DFT results

- clean W(110), surface W atom (bonded to 10 W, and to O of the adsorbate; 0.1 Å above the adsorbate-free surface's top heavy atom) beside intact adsorbed iPrOH, 0.88 nm⁻² coverage: RPBE ΔSCF on r2SCAN+rVV10 geometries (remark: its lab check passed, but had no case like this) W 4f7/2 binding energy (referenced to the Fermi level, calibrated to one measured line) 31.45 eV, W 4f7/2 chemical shift referenced to the substrate's own W 4f7/2 line 0.06 eV